Calculated properties

With r2SCAN+DMFT at 600 K with a fixed double counting, we obtain for Fe3CoSi4 (space group P3) (double counting: fixed, bands: r2scan, kelvin: 600) a resistivity's change with a tenth of the assumed scattering rate of 27 % and a paramagnet's electronic thermal conductivity at 600 K by DMFT of 3.6 W/(m K).